PBE gives a 2D slab of Ta2MoS5Se a mean distance to the nearest neighbour of 2.458 Å, a height between the outermost atoms of 3.338 Å, a lattice constant a of 3.313 Å, a lattice constant b of 17.20 Å and a mean distance from the Ta site to its 6 nearest neighbours of 2.490 Å.